Zn2SiO4 (R-3): calculated and measured properties

Thermal expansion at 300 K. Calculations give 1.3 10⁻⁶/K with first-order quasi-harmonic phonons in HSE06 (with r2SCAN's k-mesh correction), 0.6 10⁻⁶/K with r²SCAN, 0.5 10⁻⁶/K with r2SCAN, quasi-harmonic to first order and 1.3 10⁻⁶/K with fully quasi-harmonic phonons in HSE06 (with r2SCAN's k-mesh correction). Experiment gives 3.2 10⁻⁶/K (ceramic, 293 to 1273 K) and 3.18 10⁻⁶/K (298 to 1273 K).

Static dielectric constant. Calculations give 6.885 with r2SCAN+D3(BJ), 6.9 with r2SCAN+rVV10, 7.336 with GGA-PBEsol and 6.87 with r²SCAN. In the lab it is 6.6 (willemite, ceramic, millimetre-wave frequency).

Band gap. Calculations give 2.77 eV with GGA-PBE, 5.53 eV with PBE0, 4.83 eV with HSE, 3.45 eV with r2SCAN+rVV10, 2.86 eV with optB86b-vdW, 2.52 eV with rVV10, 2.91 eV with vdW-DF-cx, 2.85 eV with GGA-PBEsol, 3.12 eV with r2SCAN-L, 5.94 eV with GW (G₀W₀@r2SCAN), 2.99 eV with LDA, 3.49 eV with r²SCAN, 3.53 eV with r2SCAN+D3 and 2.87 eV with PBE+D3. Measurements give 5.4 eV (willemite).

Formation energy. Calculations give -2.24 eV/atom with HSEsol, -1.935 eV/atom with revPBE+D3, -2.247 eV/atom with PET-OMATPES (a learned potential that was trained on r2SCAN), at its own relaxed structure and not DFT's, -2.328 eV/atom with LDA, -2.189 eV/atom with PBE0, -2.045 eV/atom with PBE+D3, -2.214 eV/atom with optB88-vdW, -2.263 eV/atom with r²SCAN, -2.181 eV/atom with HSE, -2.18 eV/atom with HSE06+D3, -2.056 eV/atom with BEEF-vdW, -2.032 eV/atom with GGA-PBE, -2.202 eV/atom with MACE-MPA-0 (machine-learned potential) and -2.09 eV/atom with GGA-PBEsol. Experiment gives -1636.7 kJ/mol, or -2.4233 eV/atom (formation enthalpy, 298 K), -1642 kJ/mol, or -2.431 eV/atom (formation enthalpy, trigonal), -1643.1 kJ/mol, or -2.4328 eV/atom (formation enthalpy, 298 K) and -1636.8 kJ/mol, or -2.4235 eV/atom (formation enthalpy, phenakite type).

Lattice constant c. Calculations give 9.372 Å with optB88-vdW, 9.316 Å with PBE0, 9.17 Å with LDA, 9.368 Å with revPBE+D3, 9.37 Å with LAK, 9.288 Å with r²SCAN, 9.387 Å with B3LYP, 9.403 Å with GGA-PBE, 9.276 Å with MS2, 9.235 Å with HSEsol, 9.322 Å with HSE, 9.28 Å with GGA-PBEsol, 9.314 Å with vdW-DF-cx and 9.27 Å with SCAN. In the lab it is 9.35 Å (S1_3 type), 9.309 Å (willemite (phenacite type), 298 K, X-ray diffraction), 9.3 Å (willemite, 298 K) and 9.34 Å (rhombohedral).

Density. Calculations give 4.22 g/cm³ with HSE, 4.26 g/cm³ with r²SCAN, 4.25 g/cm³ with GGA-PBEsol, 4.28 g/cm³ with r2SCANh and 4.29 g/cm³ with r2SCAN+rVV10. Experiment gives 4 g/cm³ (willemite), 4.04 g/cm³ (willemite, specific gravity of natural mineral) and 3.9 g/cm³ (willemite).